First-principles data

Calculations on rhombohedral Au (R-3m) with MACE-MPA-0 (machine-learned potential) yield a lowest q = 0 optical phonon frequency ν_opt (minus sign if imaginary) of 34.84 cm-1.
With LDA, we obtain for ferroelectric LiNbO3 (R3c) (+1.5% biaxial strain in the (0001) plane) a lowest q = 0 optical phonon frequency ν_opt (minus sign if imaginary) of 144.8 cm-1.